diamond cubic Si (Fd-3m), Te on Si's site next to interstitial O, charge +1, spin 1/2, about Cs symmetry, nucleus: Si with 4 Si at 2.35 to 2.36 Å, 5.75 Å from the atom with the most spin, mean of 2 alike, the higher in isotropic coupling's size of 2 such / DFT-HSE06 (remark: probably depends on the cell's size; the isotropic part lacks core polarization) / smallest-magnitude principal value of the ²⁹Si hyperfine tensor -22.0 MHz / intermediate-magnitude principal value of the ²⁹Si hyperfine tensor -22.0 MHz / silicon-29 hyperfine interaction along the principal axis of strongest coupling -23.2 MHz